DFT results

BaZnSi (P63/mmc); r2SCAN meta-GGA; ΔH_f -0.47 eV atom⁻¹
Cs2CaTe2 (P-3m1), (0001)-oriented surface; r2SCAN+rVV10; IP 1.67 eV